First-principles data

| crystal | symmetry | system | functional | remark | result |
|---|---|---|---|---|---|
| NbTi₂N₃(001) surface | I4/mmm | 19.4 Å thick | DFT-PBE | - | mean distance to the nearest neighbour 2.105 Å; distance between the film's outermost nuclei 17.41 Å; shortest distance between two atoms 2.043 Å |
| TiHfBN | R3m | neutral vacant Ti site, periodic cell with 28 atoms | DFT-PBEsol | - | density of states within about 0.4 eV of the Fermi level 0.302 states/eV per atom |
| MoSeTe | P3̄m1 | isolated sheet, 2L | GLLB-SC | - | electron effective mass 0.58 m_e |
| ordered PbTe₀.₅S₀.₅ | R3̄m | Se incorporated on the S sublattice, 14.3% selenium-substituted, -1.5% equibiaxial strain in (0001) ∥ cubic {111} | HSE06@PBE | - | calculated widest gap near the Fermi level 0.836 eV; calculated gap between filled and empty levels 0.836 eV |
| AlIn₄P₂As₃(100) surface | I4̄m2 | 4.2 Å thick | DFT-PBEsol | - | mean distance to the nearest neighbour 2.484 Å; distance between the film's outermost nuclei 3.136 Å; shortest distance between two atoms 2.399 Å |
| Ti2Co2SbAs | P-4m2 | - | DFT-PBEsol | - | volume 15.3 Å³/atom |
| TaN | P63/mmc | (10-10) surface, 12.5 Å film | SevenNet-0 (machine-learned potential) | - | surface energy 1.43 J/m2 |
| NbWS₂Se₂ | P3m1 | P incorporated on the S sublattice (next to 3 W), site fraction 1/8 | PBE+D3(BJ) | - | density of states within about 0.4 eV of the Fermi level 0.484 states/eV per atom |
| Ca3Ag3AsP2 | P-6 | - | PBE+D3(BJ) | doubtful: it includes the strain energy of another functional's geometry | energy of mixing from CaAgAs and CaAgP in the P-62m structure 3.734 meV/atom |
| HfSSe | P2/m | isolated sheet, 2L | PBE+D3(BJ) | - | cleavage energy 0.42 J/m2 |
| TiHf₂S₃Se₃ | P3m1 | Cl incorporated on the Se sublattice (site 1 of 3), site fraction 1/12 | PET-OMat-S+D3(BJ) (machine-learned potential) | - | substitution energy -1.09 eV |
| ordered Ge₀.₃₇₅Si₀.₆₂₅ | Amm2 | neutral vacant Si site (site 2 of 4), periodic cell with 32 atoms | DFT-PBEsol | - | calculated gap between filled and empty levels 0.000 eV |